DFT results

With Stillinger-Weber (force field), we obtain for Hg3ZnSe4 (Amm2, No. 38) a wavenumber of the lowest-lying optical phonon at the Brillouin zone centre (negative if imaginary) of 47.99 cm⁻¹.
Calculations on TaLaBa2O6 (R-3, No. 148) ((10-10)-plane biaxial strain: +2.4%) with MACE-MPA-0 (machine-learned potential) yield a strain energy of 7.258 meV/atom and an average in-plane stress (tensile positive) of 3.744 GPa.